Simulation summary

transition-state theory on HSE06-D3(BJ)//r2SCAN+rVV10 run on amorphous HfO2 with 6.7 OH per nm², reaction O-H* + Hf(NMe2)4 → O-Hf(NMe2)3* + HNMe2 (Hf(NMe2)4 = tetrakis(dimethylamido)hafnium) at a full inhibitor layer of phenylphosphonic acid (bound by PhPO3H2 + OH* → PC6H5O3* + H* + H2O; 3.3 per nm²), 1.19 nm² cell, gas at 10 Pa (remark: not checked against measurements; a lower path may exist; one patch of a glass that a learned potential made; with estimated vibrations) finished: log10 of the surface reaction rate constant relative to the adsorbed state, k in s⁻¹, T = 250 °C = -16.4